Calculated properties

Compound; Case; Functional; Remark; Cell parameter a [Å]; Lattice constant b [Å]; ⟨d⟩ from the doped site to its 2 NNs [Å]
orthorhombic lanthanum vanadium trioxide; P_O (5-fold site), sublattice concentration 1/24; r2SCAN; "not the ground state; doubtful: the cells may differ in a second way, such as a distortion that only some of them made, so their differences needn't come from the stated change"; 5.660; 7.857; 2.178